First-principles data

We ran ωB97X-D3(BJ) on the oxidative addition (OA) saddle point of the gas-phase reaction PtCl₂(CO)₂ + SiH₄ → PtH(SiH₃)Cl₂(CO)₂ (singlet PES) and found that its magnitude of the imaginary frequency is 216 cm-1 and its total Hirshfeld charge on the first reactant's atoms is -0.03 e.
When the oxidative addition (OA) saddle point of the gas-phase reaction Rh(CH₂CHCH₂)(CO) + CH₃CH₂I → Rh(CH₂CHCH₂)(C₂H₅)I(CO) (singlet PES) is calculated with ωB97X-D3(BJ), the magnitude of the imaginary frequency is 178 cm-1, the Rh-H distance (additional bond between the two reactants) is 1.92 Å, the Rh-H Mayer bond order (additional bond between the two reactants) is 0.17 and the total Hirshfeld charge on the first reactant's atoms is -0.01 e.